When the point defect Mn_Ge in rutile GeO2 (P42/mnm) (charge -1, spin 2, about D2h symmetry, nucleus: Ge with 6 O at 1.81 to 1.92 Å, 3.45 Å from the atom with the most spin, mean of 4 alike) is calculated with PBEsol on HSE06 geometries, the quadrupole coupling eQVzz/h of ⁷³Ge is 29.6 MHz and the net spin on the atom (in its Voronoi cell) is 0.010 electrons.